DFT results

| Crystal | Symmetry | System | Theory | Remark | Work function φ [eV] |
|---|---|---|---|---|---|
| (110) tetragonal NbPd2 surface | I4/mmm, #139 | t_film = 11.8 Å | r²SCAN+rVV10 | - | 4.80 |
| Ru4Ni3 | - | film, in (100) orientation,, ≈8-Å-thick layer, film plane {221} in the underlying cubic frame, outermost Ru exchanged for Fe | HISS | doubtful | 3.96 |
| (100) tetragonal SrRu2GeAs surface | I4mm, #107 | t_film = 6.3 Å | MS-PBEl | - | 3.81 |
| IrBiS | Pca21 | (100) surface, 6.1 Å film | PBEsol | - | 4.46 |
| (001) cubic NiSbTe surface | P2_13, #198 | t_film = 12.5 Å | HSE06 | - | 4.72 |
| (10-10) rhombohedral Sc4RhPd2Ga surface | R-3m, #166 | t_film = 5.3 Å | PBEsol | - | 3.44 |
| (11-20) hexagonal Hf4SbAsP2 surface | P-6m2, #187 | t_film = 5.6 Å | r2SCAN | - | 4.07 |
| (10-10) hexagonal CoGa2Al6 surface | P-62m, #189 | t_film = 11.8 Å | OFR2 | - | 4.24 |
| Fe3Ge | Fm-3m | (110) surface, 8.0 Å film | r²SCAN+rVV10 | - | 4.70 |
| (100) tetragonal Y2Pt2Bi surface | P4/mbm, #127 | t_film = 15.8 Å | r2SCAN | - | 3.29 |
| (100) tetragonal NbMo surface | P4/nmm, #129 | t_film = 6.8 Å | r²SCAN+SOC | - | 4.57 |
| RhPt3 | R-3m | (11-20) surface, 4.1 Å film | r2SCAN | - | 5.14 |
| (100) orthorhombic TaNi5 surface | Cmmm, #65 | t_film = 7.2 Å | r2SCAN | - | 4.66 |
| (010) monoclinic Ni3AgSn3 surface | Cm, #8 | t_film = 8.2 Å | r²SCAN+rVV10 | - | 4.53 |
| (100) orthorhombic PbO2 surface | Pnma, #62 | t_film = 12.2 Å | WC | doubtful | 7.01 |
| AgSnBi | R-3m | (11-20) surface, 9.0 Å film | r2SCAN | - | 4.47 |
| (010) orthorhombic ZrGe surface | Cmcm, #63 | t_film = 15.1 Å | HSE06 | - | 3.37 |
| (010) monoclinic NbCrTe5 surface | P2_1/m, #11 | t_film = 9.6 Å | r2SCAN | - | 5.02 |
| Ca2LaZn2Ga2 | R-3m | (11-20) surface, 6.6 Å film | r2SCAN | - | 3.51 |
| (100) tetragonal Sn4PSe3 surface | I4/mmm, #139 | t_film = 11.6 Å | LDA | - | 4.56 |
| (100) monoclinic ZrHgS2 surface | C2/c, #15 | t_film = 9.3 Å | PBEsol | - | 5.02 |
| (100) monoclinic AgCu9 surface | C2/m, #12 | t_film = 4.0 Å | r2SCAN | - | 4.29 |
| TaMnGe | P-62m | (10-10) surface, 5.6 Å film | HSE12s | doubtful | 4.29 |
| (010) orthorhombic Au4ZnGe surface | Fddd, #70 | t_film = 8.9 Å | r2SCAN | - | 4.94 |
| tetragonal TiTe | P4/nmm, #129 | 2D sheet, number of layers: 4 | HSE06+D3(BJ) | - | 3.83 |
| (100) monoclinic La6RuTe5 surface | C2/m, #12 | t_film = 11.0 Å | r2SCAN | - | 2.83 |
| (100) tetragonal Ni4Cu3Al surface | I4/mmm, #139 | t_film = 3.6 Å | r2SCAN | - | 4.86 |
| NbMoSe4 | - | neutral Mo vacancy in a sheet, 36-atom cell | optB88-vdW | - | 5.53 |
| (110) tetragonal MoPt2Cu surface | P4/mmm, #123 | t_film = 3.9 Å | PBEsol | - | 5.20 |
| (100) tetragonal Zn2InAl2 surface | I4/mmm, #139 | t_film = 4.0 Å | HSE06 | doubtful | 3.91 |
| (110) cubic Sc2RuCo surface | Fm-3m, #225 | t_film = 11.0 Å | AM05 | - | 3.44 |
| (100) tetragonal Rh3BSn surface | I4/mcm, #140 | t_film = 8.6 Å | r²SCAN+SOC | - | 4.36 |